Simulation summary

* ordered Sn$_{0.5}$Si$_{0.5}$ (P6$_3$mc, hexagonal): HSE06+D3, of the electrons alone, at long wavelengths double refraction 0.125, index of refraction 3.560
* Pd2TeCl2 (C2/c): r2SCAN+rVV10 lowest zone-centre optical mode frequency 49 cm⁻¹, highest Γ-point phonon frequency including LO–TO splitting 325 cm⁻¹